the gas-phase ligand exchange NiCl2 + SiH(CH3)3 → NiHCl + SiCl(CH3)3 | PBE0-D3(BJ)//ωB97X-D3(BJ) (remark: not checked against measurements; the saddle lies below the separated products) | activation enthalpy at 298 K relative to the separated reactants on the triplet surface: 22.4 kJ mol⁻¹
Ru(cymene)(tmm) + CH$_3$ → Ru(cyclo[C(CH(CH$_3$)$_2$)CHCHC(CH$_2$)CHCH])(tmm) + CH$_4$ (gas-phase abstraction), cymene: p-cymene, tmm: trimethylenemethane | ωB97M-V//ωB97X-D3(BJ) (remark: this method missed its lab check on activation energies) | Δ‡H at 298 K (doublet PES, referenced to separated reactants): 46.4 kJ mol⁻¹
ReCl$_5$ + CH$_3$OH → Re(CH$_3$O)Cl$_4$ + HCl (gas-phase protonolysis) | ωB97M-V//ωB97X-D3(BJ) (remark: this method missed its lab check on activation energies; strong spin-orbit coupling is left out) | activation enthalpy at 298 K relative to the separated reactants on the triplet surface: -2.8 kJ mol⁻¹
homogeneous gas reaction in which MoO$_2$F$_2$ and SiH$_2$I$_2$ swap ligands to yield MoO$_2$FI and SiH$_2$FI | CCSD(T)//ωB97X-D3(BJ) (remark: not checked against measurements; its basis overbinds saddles with such heavy atoms, so the barrier is probably too low) | enthalpy barrier at 298 K with respect to the free reactants on the singlet potential energy surface: 28.0 kJ mol⁻¹
the gas-phase protolysis SiCl3F + HCl → SiCl4 + HF | CCSD(T)//ωB97X-D3(BJ) (remark: the same calculation in ωB97M-V missed its lab check on activation energies) | enthalpy barrier at 298 K with respect to the free reactants on the singlet potential energy surface: 187.7 kJ mol⁻¹
the gas-phase protolysis TaH2Cl3 + H2 → TaH3Cl2 + HCl | PW6B95-D3(BJ)//ωB97X-D3(BJ) (remark: the same calculation in ωB97M-V missed its lab check on activation energies; the saddle lies below the separated products) | enthalpy barrier at 298 K with respect to the free reactants on the singlet potential energy surface: 133.6 kJ mol⁻¹
homogeneous gas reaction in which NbBr$_5$ and SiCl$_4$ swap ligands to yield NbBr$_4$Cl and SiBrCl$_3$ | r2SCAN-D4//ωB97X-D3(BJ) (remark: not checked against measurements) | enthalpy barrier at 298 K with respect to the free reactants on the singlet potential energy surface: 98.9 kJ mol⁻¹
the gas-phase protolysis SiHCl(OH)2 + H2O → SiH(OH)3 + HCl | r2SCAN-D4//ωB97X-D3(BJ) (remark: the same calculation in ωB97M-V missed its lab check on activation energies) | enthalpy barrier at 298 K with respect to the free reactants on the singlet potential energy surface: 51.3 kJ mol⁻¹
Ga(CH$_3$)$_2$(OH) + H$_2$O → Ga(CH$_3$)(OH)$_2$ + CH$_4$ (gas-phase protonolysis) | PBE0-D3(BJ)//ωB97X-D3(BJ) (remark: the same calculation in ωB97M-V missed its lab check on activation energies) | enthalpy barrier at 298 K with respect to the free reactants on the singlet potential energy surface: 46.3 kJ mol⁻¹
SiH(CH$_3$)$_3$ + HBr → SiBr(CH$_3$)$_3$ + H$_2$ (gas-phase protonolysis) | r2SCAN-D4//ωB97X-D3(BJ) (remark: the same calculation in ωB97M-V missed its lab check on activation energies) | enthalpy barrier at 298 K with respect to the free reactants on the singlet potential energy surface: 99.7 kJ mol⁻¹
homogeneous gas reaction in which WH$_3$Cl$_2$ and SiH$_4$ swap ligands to yield WH$_4$Cl and SiH$_3$Cl | PW6B95-D3(BJ)//ωB97X-D3(BJ) (remark: not checked against measurements; the saddle lies below the separated products; strong spin-orbit coupling is left out) | Δ‡H at 298 K (doublet PES, referenced to separated reactants): 69.3 kJ mol⁻¹
gas-phase protolysis Pt(CH3)(cod)F + HF → Pt(cod)F2 + CH4, cod: 1,5-cyclooctadiene | PW6B95-D3(BJ)//ωB97X-D3(BJ) (remark: the same calculation in ωB97M-V missed its lab check on activation energies) | enthalpy barrier at 298 K with respect to the free reactants on the singlet potential energy surface: 119.7 kJ mol⁻¹